{"compound": "NaGeH3", "space_group": "P21/m", "method": "r²SCAN+D3(BJ)-ATM", "maximum zone-centre phonon frequency ω_max of the modelled cell [cm^-1]": 1830}
{"compound": "RbCdCl₂Br", "space_group": "P4/mmm, no. 123", "method": "r²SCAN", "maximum zone-centre phonon frequency ω_max of the modelled cell [cm^-1]": 271.2}
{"compound": "CaIn2Zn3", "space_group": "P4/mmm", "method": "r²SCAN", "maximum zone-centre phonon frequency ω_max of the modelled cell [cm^-1]": 184.5}
{"compound": "rutile VO2", "space_group": "P42/mnm", "method": "MACE-MPA-0 (machine-learned potential)", "maximum zone-centre phonon frequency ω_max of the modelled cell [cm^-1]": 704.8}
{"compound": "TiCu₃", "space_group": "Pm3̄m, no. 221", "method": "HSE", "remark": "doubtful", "maximum zone-centre phonon frequency ω_max of the modelled cell [cm^-1]": 245.2}
{"compound": "Zn₂VO₄", "space_group": "Fd3̄m, no. 227", "method": "PET-OMat-S (machine-learned potential)", "maximum zone-centre phonon frequency ω_max of the modelled cell [cm^-1]": 712.4}
{"compound": "ordered InGa₀.₅Al₀.₅NP", "space_group": "Amm2, no. 38", "method": "PET-OMAD-S (machine-learned potential)", "maximum zone-centre phonon frequency ω_max of the modelled cell [cm^-1]": 519.1, "energy relative to the composition-weighted average of Ga₃AlN₂P₂ and In₃AlN₂P₂ in their Amm2 forms [meV per atom]": -2.412}
{"compound": "TiAs₂O₆ClF", "space_group": "P3, no. 143", "method": "HSE06+D3", "maximum zone-centre phonon frequency ω_max of the modelled cell [cm^-1]": 990.2}